First-principles data

WMo₄S₄Se₆ (Cm) | r2SCAN+D3(BJ) | mean interlayer distance 6.420 angstrom
VPt₃S₄Se₄ (Pm) | HSE06+D3 | mean interlayer distance 5.467 angstrom
Sn3S2Se4 (C2/m) | r2SCAN+D3(BJ) | mean interlayer distance 6.172 angstrom
Pt4SSe4Te3 (Pm) | r2SCAN+D3(BJ) | mean interlayer distance 10.33 angstrom
NiTa₂S₆ (C2/m) | r2SCAN+D3(BJ) | mean interlayer distance 5.861 angstrom
W4MoS6Te4 (Cm) | r2SCAN+D3(BJ) | mean interlayer distance 6.756 angstrom
Hf₃TaS₂Se₆ (P2/m) | r2SCAN+D3(BJ) | mean interlayer distance 6.151 angstrom
Mo₄ReS₉Te (Cm) | r2SCAN+D3(BJ) | mean interlayer distance 6.317 angstrom
InGa₃Se₄ (Cm) | HSE06+D3 | mean interlayer distance 8.305 angstrom
WMoSe₂Te₂ (Cm) | HSE06+D3 | mean interlayer distance 6.926 angstrom
Mo₅Se₈Te₂ (Cm) | r2SCAN+D3(BJ) | mean interlayer distance 6.671 angstrom
ScGe₂Sb₃Te₈ (Cm) | r2SCAN+rVV10 | mean interlayer distance 13.84 angstrom
CuC₄N₂H₄Cl₂ (C2/m) | HSE06+D3 | mean interlayer distance 5.940 angstrom
NbW₃S₇Se (Cm) | r2SCAN+D3(BJ) | mean interlayer distance 6.117 angstrom
NbMo₃S₄Se₄ (Cm) | r2SCAN+D3(BJ) | mean interlayer distance 6.227 angstrom
CrMnSe₄ (P2/m) | r2SCAN+rVV10 | mean interlayer distance 5.641 angstrom
Pb₅S₂I₆ (C2/m) | r2SCAN+rVV10 | mean interlayer distance 6.786 angstrom
Ta₂W₃S₁₀ (Cm) | r2SCAN+D3(BJ) | mean interlayer distance 6.071 angstrom
W2S3Se (Cm) | rev-vdW-DF2 | mean interlayer distance 6.298 angstrom
In₃Ga₃SSe₅ (Cm) | HSE06+D3 | mean interlayer distance 8.424 angstrom
ZrReSe₄ (C2/m) | r2SCAN+rVV10 | mean interlayer distance 6.413 angstrom
Hf₂VS₃Se₃ (Cm) | rVV10 | mean interlayer distance 5.947 angstrom
USb₂O₆ (C2/m) | r2SCAN+D3(BJ) | mean interlayer distance 4.940 angstrom
TlGeF₂Br (P2₁/m) | rVV10 | mean interlayer distance 6.836 angstrom
ZrTe₃ (P2₁/m) | r2SCAN+D3(BJ) | mean interlayer distance 10.11 angstrom
NbSe2Br2 (C2/m) | HSE06+D3 | mean interlayer distance 6.774 angstrom
ZrSnSSe₃ (Pm) | HSE06+D3 | mean interlayer distance 6.307 angstrom
InRhBr₆ (C2) | HSE06+D3 | mean interlayer distance 6.361 angstrom
InSiS₃ (C2/m) | r2SCAN+D3(BJ) | mean interlayer distance 10.36 angstrom
Pd₂GeO₆ (C2/m) | r2SCAN+D3(BJ) | mean interlayer distance 4.384 angstrom
ZrSSe (P2/m) | HSE06+D3 | mean interlayer distance 6.184 angstrom
Ga₈Te₃Se₅ (Cm) | r2SCAN+D3(BJ) | mean interlayer distance 8.210 angstrom